Calculated properties

[r2SCAN meta-GGA] amorphous Ga-Zn oxide (Ga:Zn = 1:2), O atom (bonded to 1 Ga and 3 Zn; 2.91 Å from the defect) at an O vacancy holding one H (charge +1; as H on metal; the missing O was bonded to 1 Ga and 3 Zn; nearest metals Zn at 1.8 Å, Zn at 1.9 Å, Zn at 2.8 Å, Ga at 3.0 Å and Zn at 3.2 Å) (remark: not checked against measurements; a learned potential made the glass; includes a lasting rearrangement of the glass; without the cell's charged background, about 0.2 eV higher per unit of positive charge; with the core hole its sign may differ): initial-state oxygen 1s core-electron binding energy minus its mean value in the film without defects = -0.04 eV, initial-state oxygen 1s core-electron binding energy minus that of the same atom without the defect = -0.04 eV
[r2SCAN+rVV10] Sb_5/4H-SiC(0001) with each topmost Si atom capped by one H, lowest flat-lying form: shortest Sb-Sb bond length in the cluster = 2.67 Å, d_min(H_surf) = 3.07 Å, total Bader charge of the cluster = 0.05 e, net spin magnetisation of the cluster by Hirshfeld partitioning = 0.9 μ_B, energy to detach the cluster from the support with its shape held frozen (positive if bound) = 0.61 eV
[r2SCAN meta-GGA] beryllium oxide (P63mc, No. 186), wurtzite structure, in shear on (0001) along [1-100], other stresses relaxed: smallest beryllium–oxygen separation at maximum stress between atoms that were neighbours at zero strain = 1.59 Å, longest Be-O distance at maximum stress among pairs that are neighbours in the undeformed lattice = 1.79 Å
[r2SCAN+rVV10] a single W adatom on one layer of pseudomorphic Mo on Ta(110) (remark: not checked against measurements; the added element's arrangement is assumed): activation energy for adatom hopping along the easiest direction = 0.766 eV, energy barrier for the exchange mechanism with a surface atom = 1.081 eV
[r2SCAN meta-GGA] non-crystalline Ga-Zn oxide of metal composition Ga:Zn = 2:1, Zn atom (bonded to 3 O and 1 H; to 4 O without the defect; 1.75 Å from the defect) at an O vacancy holding one H (charge -1; as H on metal; the missing O was bonded to 2 Ga and 1 Zn; nearest metals Ga at 1.6 Å, Zn at 1.8 Å, Ga at 3.1 Å, Zn at 3.4 Å and Ga at 3.5 Å) (remark: such values missed their lab check; a learned potential made the glass; metals trap two of the electrons): nuclear quadrupole coupling constant C_Q of ⁶⁷Zn = 13.4 MHz, quadrupolar asymmetry = 0.31
[PBEsol on HSE06 geometries] hafnon (hafnium silicate), Mn replacing Hf, charge +2, spin 5/2, about Cs symmetry, nucleus: Si with 4 O at 1.60 to 1.66 Å, 2.64 Å from the atom with the most spin (remark: the isotropic part lacks core polarization): isotropic ²⁹Si hyperfine parameter A_iso = -3.65 MHz, A_dip(²⁹Si) (A∥ = A_iso + 2A_dip) = -0.66 MHz
[binary-encounter-Bethe (BEB) theory on G0W0 levels//ωB97X-D3(BJ)] gaseous TeH, name: tellurium monohydride (remark: not checked against measurements): total ionisation cross section σ_ion for 10 eV electrons = 0.374 Å², total ionisation cross section σ_ion for 12 eV electrons = 1.17 Å², total ionisation cross section σ_ion for 15 eV electrons = 2.42 Å², total ionisation cross section σ_ion for 20 eV electrons = 3.95 Å², total ionisation cross section σ_ion for 30 eV electrons = 5.61 Å², total ionisation cross section σ_ion for 50 eV electrons = 6.27 Å²
[harmonic transition-state theory on rev-vdW-DF2] reaction Ni(iPr-dad)* → Ni* + iPr-dad* on Al-terminated Ni2Al3(10-11), iPr-dad: 1,4-diisopropyl-1,4-diazabutadiene (remark: this method missed its lab check on barriers; the surface itself rearranges; the barrier may be far too high, as the top wasn't joined to the reactant; no saddle, as the path falls straight to the products): base-10 logarithm of the per-site reverse rate constant in s⁻¹ at 300 °C and unit coverages = 7.4